Calculated properties

Crystal, Symmetry, Functional, Remark, Mixing enthalpy with respect to Fm-3m EuO and Fm-3m BaO [meV/atom]
Ba3EuO4, Pm-3m, GGA-PBE, doubtful: the cell and its end members may not have kept one structure, 66.54